DFT (PBEsol) predicts that Ru$_2$NiAl$_3$ [Cmmm] has an energy of formation of -0.71 eV per atom. DFT-LDA predicts that NaLiSc$_2$Te$_4$ [I$\bar{4}$] has an energy of formation of -0.93 eV per atom. DFT (PBEsol) gives Co$_4$P$_4$SeS$_3$ [R3] an energy of formation of -0.67 eV per atom. BLYP predicts that YRuIrGa2 [I-4m2] has an energy of formation of -0.57 eV per atom. MS-PBEl gives MgScTi$_2$N [P4/mmm] an energy of formation of -0.68 eV per atom. SCAN gives double perovskite Ba2ScTaO6 [Fm-3m] (remark: doubtful: it includes the strain energy of another functional's geometry) an energy of formation of -3.56 eV per atom. PET-OMat-S+D3(BJ) (machine-learned potential) gives In4Bi3SbS4 [P1] an energy of formation of -0.35 eV per atom. MACE-MPA-0 (machine-learned potential) gives Hg2Zn2S3Te [P3m1] an energy of formation of -0.36 eV per atom.